Calculated properties

compound & space group & theory & remark & result \\
\hline
tetragonal HgFeZr2 & P4/mmm & PET-OMat-S (machine-learned potential) & - & shear modulus (Hill average) 22.41 GPa; Young's modulus (Hill average) 62.62 GPa; elastic constant C11 148.9 GPa; elastic constant C12 76.60 GPa; elastic constant C13 81.50 GPa; elastic constant C33 136.2 GPa \\
monoclinic ZrMgNa2Te4 & P2/m & PET-OMAD-S (machine-learned potential) & without LO-TO splitting & top optical phonon 223 cm-1 \\